DFT results

Calculations on low-density a-InGaZnO4 (4.75 g/cm³) with interstitial H (number of atoms: 168, sample index: 4) with HSE06 + transition-state theory with r²SCAN prefactors (remark: a learned potential made the glass; the activation energy is too high, to judge by measurements) yield a log10 of the defect diffusion coefficient in cm²/s at 100 °C, with the Fermi level at the CBM and trapping at charge -1 of -19.9, a log10 of the defect diffusion coefficient in cm²/s at 200 °C, with the Fermi level at the CBM and trapping at charge -1 of -15.9, a log10 of the defect diffusion coefficient in cm²/s at 300 °C, with the Fermi level at the CBM and trapping at charge -1 of -13.4 and a log10 of the defect diffusion coefficient in cm²/s at 400 °C, with the Fermi level at the CBM and trapping at charge -1 of -11.7.